Formula; Space group; Case; Functional; Remark; Result; measured
PdPt2Fe3; Imma, No. 74; opposite spins on successive (110) layers; DFT-r2SCAN; -; "theoretical density 13.22 g/cc; mean nearest-neighbour distance 2.655 Å"; -
AlGaMgS3Se; Cm, No. 8; -; DFT-HSE06; -; "theoretical density 3.052 g/cc; mean nearest-neighbour distance 2.293 Å; unit-cell parameter a 10.47 Å; lattice parameter b 7.811 Å; c 7.878 Å; conventional unit-cell parameter β 90.87 °"; -
scandium(III) telluride; Fmm2, No. 42; -; r²SCAN+D3(BJ); -; "theoretical density 5.165 g/cc; mean nearest-neighbour distance 2.868 Å; unit-cell parameter a 4.139 Å; lattice parameter b 20.56 Å; c 7.144 Å; average Sc-site bond length (6 nearest neighbors) 2.937 Å"; Sc2Te3 (hexagonal): density 5.29 g/cm³ (298 K)
AuAgRh8; P2/m, No. 10; -; DFT-r2SCAN; -; "theoretical density 13.01 g/cc; mean nearest-neighbour distance 2.669 Å; unit-cell parameter a 4.718 Å; lattice parameter b 2.722 Å; c 11.33 Å; conventional unit-cell parameter β 98.01 °"; -
CuMn3; Pmmn, No. 59; -; DFT-PBEsol; doubtful; "theoretical density 8.870 g/cc; mean nearest-neighbour distance 2.445 Å; unit-cell parameter a 3.990 Å; lattice parameter b 4.964 Å; c 4.316 Å; average Mn-site bond length (12 nearest neighbors) 2.471 Å"; -
Na4AgCl5; Immm, No. 71; -; DFT-HSE06; -; "theoretical density 2.789 g/cc; mean nearest-neighbour distance 2.814 Å; unit-cell parameter a 3.999 Å; lattice parameter b 5.639 Å; c 19.91 Å; average Ag-site bond length (6 nearest neighbors) 2.814 Å"; -
SnCoIrMn; F-43m, No. 216; +1% [110] uniaxial strain; DFT-PBEsol; -; "theoretical density 12.34 g/cc; mean nearest-neighbour distance 2.638 Å; minimum first-shell distance around Mn 2.636 Å; longest Mn bond length in the first coordination shell 2.660 Å; average lateral strain -0.339 %"; -
BiAlSiS; P3m1, No. 156; -; r²SCAN+D3(BJ); -; "theoretical density 4.674 g/cc; mean nearest-neighbour distance 2.451 Å; unit-cell parameter a 3.879 Å; c 8.071 Å; average Bi-site bond length (3 nearest neighbors) 2.617 Å"; -
ZnHg2MgSe4; C2, No. 5; -; DFT-PBEsol; -; "theoretical density 6.331 g/cc; mean nearest-neighbour distance 2.515 Å"; -
Pb3ZnO4; Amm2, No. 38; -; DFT-HSE06; -; "theoretical density 7.950 g/cc; mean nearest-neighbour distance 2.211 Å; unit-cell parameter a 3.706 Å; lattice parameter b 9.431 Å; c 8.976 Å"; -
YCuGe; P-6m2; -; DFT-PBEsol; -; "theoretical density 6.718 g/cc; mean nearest-neighbour distance 2.608 Å; unit-cell parameter a 4.145 Å; c 3.739 Å; average Y-site bond length (12 nearest neighbors) 3.037 Å"; -
AlCu4Pt2; C2/m, No. 12; -; DFT-PBEsol; -; "theoretical density 12.33 g/cc; mean nearest-neighbour distance 2.503 Å; unit-cell parameter a 10.89 Å; lattice parameter b 2.754 Å; c 6.463 Å; conventional unit-cell parameter β 111.0 °"; -
Ga2AgPd; P4/mmm, No. 123; -; DFT-r2SCAN; -; "theoretical density 9.354 g/cc; mean nearest-neighbour distance 2.695 Å; average Ag-site bond length (14 nearest neighbors) 2.960 Å"; -
Ta3HfC4; C2/m, No. 12; -; DFT-r2SCAN; -; "theoretical density 13.99 g/cc; mean nearest-neighbour distance 2.237 Å; unit-cell parameter a 10.57 Å; lattice parameter b 3.183 Å; c 5.515 Å; conventional unit-cell parameter β 100.1 °"; -
NbAlF8; Amm2, No. 38; -; HSE06+D3; -; "theoretical density 3.216 g/cc; mean nearest-neighbour distance 1.755 Å; unit-cell parameter a 5.715 Å"; -
Co21Mn2B6; Fm-3m, No. 225; (001) biaxial strain, ε = +0.75%; DFT-PBEsol; -; "theoretical density 8.589 g/cc; mean nearest-neighbour distance 2.084 Å; minimum first-shell distance around Mn 2.326 Å; longest Mn bond length in the first coordination shell 2.326 Å; relative change in the (001) interplanar spacing -0.655 %"; -